DFT results

BEEF-vdW gives Pb2SSe in No. 141 a V/N of 29.3 Å³ per atom.

r2SCAN+SOC gives Ta2NbMo5 in No. 12 a DOS within ~0.2 eV of EF of 0.481 states/eV per atom.

PET-OMat-S (machine-learned potential) gives VW2TiSi8 in No. 123 a V/N of 13.6 Å³ per atom.

r2SCAN gives RuAgO4 in I-4 (remark: doubtful: it relaxed to a cell whose proportions differ from the given one's by over 8%) a ΔHf of -0.58 eV/atom.

rev-vdW-DF2 gives KHfO3 in C2/m a computed lowest direct band-gap energy E_dir of 3.535 eV.

HSE06 predicts that SrZnO2 in No. 166 (at p = 6 GPa) has a min. optical phonon freq. at Γ (imag. as negative) of 115.0 cm^-1.

PBEsol gives Cd5ZnSe4Te2 in No. 8 a direction-averaged hole mass mh (harmonic mean) of 0.161 m0, a Hill-averaged shear modulus GH of 15.81 GPa, a Hill Young's modulus EH of 42.85 GPa, a νH of 0.355, a vL (polycrystal) of 3.509 km s⁻¹ and a S-wave velocity of the polycrystalline material of 1.664 km s⁻¹.

PET-OMAD-S+D3(BJ) (machine-learned potential) predicts that TaTe2H in R3m has a Hill-averaged shear modulus GH of 48.08 GPa, a Hill Young's modulus EH of 114.7 GPa, an elastic stiffness constant C11 of 145.9 GPa, an elastic stiffness constant C12 of 11.25 GPa, an elastic stiffness constant C13 of 37.84 GPa and an elastic stiffness constant C33 of 97.09 GPa.

PBEsol predicts that Al4C2SSe in No. 82 (+1.8% shear deformation between [100] and [001]) (remark: without LO-TO splitting) has a highest optical phonon frequency at Γ of 755 cm^-1.

PBEsol gives La2RuGe in No. 38 a computed band gap Eg of 0.00 eV.

PBEsol predicts that SrMg3Ag2 in No. 191 (remark: without LO-TO splitting) has a highest optical phonon frequency at Γ of 333 cm^-1.

PBEsol gives TiTaWPt in No. 216 a bulk resistivity at room temperature of 27.7 uOhm cm.